Q: What does r2SCAN give for V13S25 (space group P-3)?
A: The average volume per atom is 18.3 Å3/atom.

Task: estimate the HSE06 result for trigonal Hf<sub>2</sub>(CN<sub>2</sub>)N<sub>2</sub> (space group #164).
Answer: calculated E<sub>gap</sub> 3.55 eV

Q: What does r2SCAN give for tetragonal NaPt<sub>3</sub>Cu<sub>22</sub> (space group #129)?
A: The theoretical density is 9.84 g/cc, the signed distance to the hull of all other phases (positive above) is 39 meV per atom, the atomisation energy per atom is 4.04 eV atom⁻¹ and the density of states at the Fermi level is 0.29 per eV per atom.

Task: estimate the r2SCAN result for orthorhombic ThCo<sub>5</sub>P<sub>3</sub>H (space group #63).
Answer: theoretical density 8.70 g/cc, signed distance to the hull of all other phases (positive above) 43 meV per atom, atomisation energy per atom 4.84 eV atom⁻¹ and density of states at the Fermi level 0.39 per eV per atom

Q: What does r2SCAN give for rhombohedral Ba<sub>3</sub>Si<sub>6</sub>O<sub>12</sub>N<sub>2</sub> (space group #148)?
A: The K<sub>0</sub> is 77 GPa.

Q: What does r2SCAN give for the (211) surface of Co5Pt4 (space group I4/mmm)?
A: The surface energy per unit area is 2.11 J m-2.

Q: What does r2SCAN give for tetragonal Ta<sub>3</sub>Ru<sub>8</sub>Al<sub>5</sub> (space group #123)?
A: The K<sub>0</sub> is 248 GPa.

Task: estimate the r2SCAN result for tetragonal CuPdVO<sub>6</sub> (space group #102).
Answer: net magnetic moment μ 0.00 Bohr magnetons per atom